Simulation summary

Formula & Symmetry & System & Functional & Li nearest-neighbour distance at the dislocation core (q = +1) [Å] & Loewdin partial charge of the lithium atom at the dislocation core, for overall defect charge +1 [e] & Distance from the dislocation core center to the most stable site, q = +1 [Å] & Excess Voronoi volume of its most stable site in the clean dislocation core, for charge state +1 [%] \\
\hline
Ge & No. 227 & interstitial Li at the 30° Shockley partial, Burgers vector 1/6⟨112⟩, line along ⟨110⟩, glide plane (111), core structure: glide set, with its core atoms paired along the line, one defect per 16.1 Å of line & r2SCAN & 2.79 & 0.77 & 1.3 & 2.0 \\